r²SCAN+rVV10 predicts that MgCp2 adsorbed on bare TiN(111), ending in Ti (adsorbed as the whole molecule, 1.08 per square nanometre) (remark: partly dissociated, with a bond stretched by over 18%; may include a change of the slab's magnetic state; the slab's magnetism is unchecked; the slab's magnetism is probably much exaggerated; at best metastable, as a reacted form is lower in r2SCAN+rVV10) has a shortest bond length between an Mg atom of the adsorbate and an Ti atom of the surface of 2.71 Å, a shortest bond length between an C atom of the adsorbate and an Ti atom of the surface of 2.10 Å, a shortest bond length between an H atom of the adsorbate and an Ti atom of the surface of 1.94 Å, a largest change in d(Mg–C) from the free to the adsorbed molecule of 2.517 Å, a largest C-C bond length change upon adsorption of 0.123 Å and a largest change in d(C–H) from the free to the adsorbed molecule of 0.101 Å.